Simulation summary

| Formula | Space group | Case | Method | Remark | Result | expt. |
|---|---|---|---|---|---|---|
| RhTeBr | P3m1 | sheet, 2 layers | MGGAC | doubtful | ionization potential 5.4 eV | - |
| SrCaGa4O8 | Imm2 | neutral F interstitial, 28-atom cell | DD-RSH-CAM | doubtful | computed widest gap in the density of states around EF 5.356 eV | - |
| Al2Ga3N2P3(100) slab | I-4m2 | 7.2 Å film | r²SCAN+D3(BJ) | doubtful: the cells may differ in a second way, such as a distortion that only some of them made, so their differences needn't come from the stated change | specific surface energy 1.1 J m-2 | - |
| rhombohedral perovskite GaLaO3 | - | Ru on the Ga site, 1 in 8 | DFT-PBEsol | - | computed widest gap in the density of states around EF 1.812 eV; computed E_gap (HOMO-LUMO) 0.000 eV | undoped GaLaO3 (orthorhombic perovskite, Pnma): band gap 4.4 eV |
| Al4NiIrRu4 | P4mm | neutral Ni antisite on the Ir site, 40-atom cell | HSE03 | - | near-Fermi-level density of states (DOS, window half-width ≈ 0.4 eV) 0.593 states/eV per atom | - |
| ZrNi3Ge2 | P63/mmc | Hf substituting for Zr, 1 in 6 | OFR2 | - | near-Fermi-level density of states (DOS, window half-width ≈ 0.4 eV) 0.630 states/eV per atom | - |
| Co3Ca2O8 | C2/m | - | DFT-PBEsol | - | near-Fermi-level density of states (DOS, window half-width ≈ 0.4 eV) 0.534 states/eV per atom; spin polarisation of the electronic states near the Fermi level -60.75 %; largest atomic spin magnetic moment 0.738 μ_B | - |
| PdRhAs | - | thin film exposing the (100) face, about 8 Å thick (on the ordered crystal's own axes), with Cu for the outermost Rh | DFT-HSE06 | - | electron work function 4.9 eV | - |
| Mn7Zr6(10-11) slab | R-3m | 8.4 Å film | DFT-HSE06 | doubtful: the cells may be in different spin or electronic states, so their differences needn't come from the stated change | total magnetic moment per atom 1.4 Bohr magnetons per atom | - |
| Ni2PtRh | P4mm | - | DFT-PBEsol | - | near-Fermi-level density of states (DOS, window half-width ≈ 0.2 eV) 1.819 states/eV per atom; average electron speed at the Fermi level 2.384 10⁵ m/s; spin polarisation of the electronic states near the Fermi level -16.30 %; largest atomic spin magnetic moment 0.475 μ_B | - |
| Sr2Zn6In | P-3m1 | - | r²SCAN+SOC | - | near-Fermi-level density of states (DOS, window half-width ≈ 0.4 eV) 0.414 states/eV per atom | - |
| AlTa2C MAX phase | - | Co on the Ta site, 1 in 16 | DFT-PBEsol | - | substitutional energy 2.2 eV | - |